DFT results

When Ir(111) with adsorbed MoO2Cl2 and no other surface species or termination layer (coverage 0.98 per nm², intact) is calculated with r²SCAN+rVV10 (remark: partly dissociated, with a bond stretched by over 18%; at best metastable, as a reacted form is lower in r2SCAN+rVV10), the shortest bond from adsorbate Mo to surface Ir is 2.45 Å, the shortest bond from adsorbate Cl to surface Ir is 2.38 Å, the shortest bond from adsorbate O to surface Ir is 2.06 Å, the largest change in Mo-Cl bond length on adsorption is 0.475 Å and the largest change in Mo-O bond length on adsorption is 0.128 Å.